DFT results

## InScO3 (C2/m), (001) surface, 13.1 Å film
DFT (PBEsol) results
mean nearest-neighbor separation: 2.077 angstrom
film thickness (nucleus to nucleus): 10.93 angstrom
closest atom–atom distance: 1.981 angstrom